Task: estimate the DFT-HSE06 result for Na<sub>5</sub>AuBrCl<sub>3</sub> (space group Cm).
Answer: energy of mixing from Na5AuCl4 and Na5AuBr4 in the C2/m structure 2.533 meV/atom